Within r2SCAN, tetragonal Zn4CoHf5 (P4/mmm, tetragonal) is found to have a states at Fermi level with spin-orbit coupling of 0.61 per eV per atom and a cohesive energy with spin-orbit coupling of 4.32 eV/atom.
rhombohedral W3InCs2O12 (R-3m, rhombohedral) was studied in r2SCAN, where its states at Fermi level with spin-orbit coupling equals 0.47 per eV per atom.
orthorhombic IrRh4Fe3 (Pmma, orthorhombic) was studied in r2SCAN, where its states at Fermi level with spin-orbit coupling equals 0.75 per eV per atom and its cohesive energy with spin-orbit coupling equals 5.26 eV/atom.
Within r2SCAN+rVV10, tetragonal Bi5Ca8Sb (I-4, tetragonal) is found to have a states at Fermi level with spin-orbit coupling of 0.39 per eV per atom.